First-principles data

* gallium aluminum arsenide (Ga₂AlAs₃) (P3m1, No. 156): CAM-B3LYP calculated smallest direct gap 4.018 eV
* Ba₂BN₂I (R3̄m, No. 166): PBEsol calculated smallest direct gap 3.087 eV